Simulation summary

Ga₂SnTe in I-42d, tetragonal by r2SCAN+rVV10 and r2SCAN -> elastic constant (C11) 70.5 GPa, elastic constant (C12) 36.6 GPa, elastic constant (C13) 33.8 GPa, elastic constant (C33) 71.9 GPa, elastic constant (C44) 33.7 GPa, elastic constant (C66) 35.9 GPa
ordered Hg₀.₅Zn₀.₅Se in Pna2₁, orthorhombic by r2SCAN+rVV10 and r2SCAN -> elastic constant (C11) 85.6 GPa, elastic constant (C12) 50.1 GPa, elastic constant (C13) 39.9 GPa, elastic constant (C22) 87.5 GPa, elastic constant (C23) 41.5 GPa, elastic constant (C33) 106 GPa
barium aluminum borate difluoride in P-62c, hexagonal by r2SCAN -> elastic constant (C11) 165 GPa, elastic constant (C12) 78.9 GPa, elastic constant (C13) 41.3 GPa, elastic constant (C33) 97.7 GPa, elastic constant (C44) 42.5 GPa
BaLaON in Pca21 by r2SCAN -> elastic constant (C44) 31.6 GPa, elastic constant (C55) 35.0 GPa, elastic constant (C66) 7.7 GPa